Computed values

## Ir3RuO8 (space group Immm)
r2SCAN results
theoretical electronic band gap: 0.00 eV

## Ba3YFe2O9 (space group P-3m1), neutral Ba vacancy (site 2 of 2), 30-atom cell
r2SCAN results
DOS within ~0.4 eV of EF: 0.197 states/eV per atom
spin polarization P close to the Fermi level: -11.04 %
total spin moment per cell: 12.14 μ_B
highest spin magnetic moment among all atomic sites: 2.527 μ_B

## Mg14MnBi (space group P-6m2, no. 187), point defect Mn_Mg[0] (next to 12 Mg), 32-atom cell, μi = μi(pure element)
HSE06 results
remark: doubtful: it includes the strain energy of another functional's geometry
ΔEf: 0.20 eV

## RbScHgBr6 (space group P312, no. 149)
HSE12s results
theoretical largest energy gap near the Fermi level: 3.327 eV
theoretical electronic gap between occupied and empty levels: 3.327 eV

## Cs3RbCa2H8 (space group Amm2, no. 38)
AK13 results
directional harmonic mean hole mass ⟨1/mh*⟩⁻¹: 2.579 m0

## MgY4Ag5 (space group P4/mmm), neutral Ag vacancy (site 1 of 3), 40-atom cell, from the pure elements
r²SCAN+D3(BJ)-ATM results
ΔEf: 1.50 eV

## MnTe2 (space group Cmcm, no. 63)
LDA results
DOS within ~0.4 eV of EF: 0.373 states/eV per atom
highest spin magnetic moment among all atomic sites: 3.056 μ_B
observed: MnTe2 (cubic, Pa-3): ordered moment = 5 μB (for Mn, 4.2 K)

## Ag2Al3(10-11) surface (space group R-3m, no. 166), film thickness 5.1 Å
PBEsol results
DOS within ~0.2 eV of EF: 0.286 states/eV per atom

## D88 Zr5Si3
r²SCAN+SOC results
DOS within ~0.4 eV of EF: 0.468 states/eV per atom

## La3Rh2CuIn3(10-10) surface (space group P-62m, no. 189), film thickness 19.5 Å
PBEsol results
theoretical electronic band gap: 0.00 eV

## BeCdSn2As4 (space group I-4, no. 82)
DD-RSH-CAM results
theoretical largest energy gap near the Fermi level: 0.740 eV
theoretical electronic gap between occupied and empty levels: 0.740 eV

## Co3Pt4Ni2 (space group C2/m, no. 12)
EAM (force field) results
B0: 217 GPa

## Cs2LaLuS4 (space group P-3m1, no. 164), point defect H_i[0], 32-site supercell
r2SCAN results
maximum host-atom displacement: 0.099 Å

## Ga3Al2P3Sb2(11-20) surface (space group R3m, no. 160), film thickness 8.1 Å
r2SCAN results
electron affinity (EA): 4.05 eV

## TaMoC2 (space group P-3m1), neutral Mo vacancy, 36-atom cell
HISS results
DOS within ~0.4 eV of EF: 0.434 states/eV per atom

## wurtzite-stannite Cu2MnSiSe4
LDA results
highest spin magnetic moment among all atomic sites: 4.320 μ_B

## perovskite CaFeO3 (space group Pnma, no. 62)
r²SCAN+SOC results
theoretical electronic band gap: 0.00 eV

## BaPd2Au (space group R-3m), (11-20) surface, 4.6 Å film
PBEsol results
surface energy per unit area: 1.06 J/m²

## Y2SbTe (space group P4/mmm)
r²SCAN+SOC results
remark: doubtful
DOS within ~0.4 eV of EF: 0.358 states/eV per atom

## KICl2 (space group R-3m, no. 166), point defect Br_I, 1 in every 7 substituted
HSE06 results
theoretical largest energy gap near the Fermi level: 3.145 eV
theoretical electronic gap between occupied and empty levels: 3.145 eV

## Pt4Ni(110) surface (space group I4/m, no. 87), film thickness 4.3 Å
r2SCAN results
average nearest-neighbour interatomic distance: 2.582 Å
slab thickness between the outermost nuclei: 3.016 Å
minimum distance between any two atoms: 2.571 Å

## Mg7Zn2Al2(010) surface (space group C2/m, no. 12), film thickness 8.2 Å
PBEsol results
surface energy per unit area: 0.86 J/m²

## Y2AgCu4Ga3 (space group C222, no. 21)
r2SCAN results
DOS within ~0.4 eV of EF: 0.503 states/eV per atom

## Hf2Ta3VC6 (space group P3m1, no. 156), point defect v_Ta[0] (site 2 of 3), 48-atom cell, μi = μi(pure element)
PBEsol results
ΔEf: 5.84 eV

## AgCl(100) surface (space group P4_2/mnm, no. 136), film thickness 10.6 Å
PET-OMat-S (machine-learned potential) results
surface energy per unit area: 0.06 J/m²

## Zr6C5(110) surface (space group C2/m, no. 12), film thickness 4.7 Å
PET-MAD-S 1.6 (machine-learned potential) results
surface energy per unit area: 2.71 J/m²

## La8Ru3Pt2 (space group P-1, no. 2), point defect Pt_Ru[0] (6-fold site), 26-atom cell, μi = μi(pure element)
PET-OMAD-S (machine-learned potential) results
ΔEf: -1.64 eV

## Ca4Ir(001) surface (space group I4_1/amd, no. 141), film thickness 4.0 Å
PBEsol results
surface energy per unit area: 0.50 J/m²

## Mg2CoBr6 (space group P-31m, no. 162)
r²SCAN+rVV10 results
volume: 25.7 A^3/atom

## ZnO2 (space group Pa-3, no. 205)
PBEsol results
cell length a: 4.877 Å
crystallographic density Dx: 5.576 g cm⁻³
average nearest-neighbour interatomic distance: 1.689 Å
average distance d_avg from Zn to the 6 nearest atoms: 2.099 Å
observed: a = 4.871 Å (cubic, X-ray diffraction), density = 5.5 g/cm³

## Pd7ZnAs2Te2 (space group C2/m, no. 12), point defect In_Pd (6-fold site), 1 in every 28 substituted
HSE06 results
remark: doubtful: it includes the strain energy of another functional's geometry
energy of substitution: 0.64 eV

## In5N2PAs2 (space group Imm2, no. 44)
PBEsol results
heat of formation: 0.01 eV atom⁻¹